Calculated properties

| Crystal | Symmetry | Method | Result |
|---|---|---|---|
| monoclinic Li2MnCl5 | Cm, No. 8 | r2SCAN+U | magnitude of the Mn quadrupole coupling constant 4.62 MHz; highest nuclear quadrupole resonance frequency of manganese 1.23 MHz |
| monoclinic ordered Cs0.5K0.5TlBr2 | P2/m, No. 10 | r2SCAN+rVV10 | magnitude of the K quadrupole coupling constant 0.565 MHz; highest nuclear quadrupole resonance frequency of potassium 0.323 MHz |
| triclinic KLuP2S6 | P-1, No. 2 | r²SCAN | magnitude of the Lu quadrupole coupling constant 893 MHz; highest nuclear quadrupole resonance frequency of lutetium 190 MHz |
| tetragonal CaAuAl | P4/nmm, No. 129 | r²SCAN | magnitude of the Al quadrupole coupling constant 0.189 MHz; highest nuclear quadrupole resonance frequency of aluminum 0.057 MHz |
| hexagonal LaPd2In | P63/mmc, No. 194 | r²SCAN | magnitude of the In quadrupole coupling constant 344 MHz; highest nuclear quadrupole resonance frequency of indium 57.4 MHz |
| KAg2LaCl6 | R3 | r2SCAN+rVV10 | magnitude of the La quadrupole coupling constant 10.0 MHz; highest nuclear quadrupole resonance frequency of lanthanum 2.15 MHz |
| monoclinic Na3BiSc2Se6 | C2/m, No. 12 | r²SCAN | magnitude of the Sc quadrupole coupling constant 0.528 MHz; highest nuclear quadrupole resonance frequency of scandium 0.107 MHz |
| tetragonal Sc2MgCu2 | P4/mbm, No. 127 | r²SCAN | magnitude of the Mg quadrupole coupling constant 8.68 MHz; highest nuclear quadrupole resonance frequency of magnesium 2.60 MHz; V_zz(Cu) 3.88 ×10²¹ V/m²; asymmetry parameter of the electric field gradient at Cu 0.91; magnitude of the Cu quadrupole coupling constant 20.6 MHz; highest nuclear quadrupole resonance frequency of copper 11.6 MHz |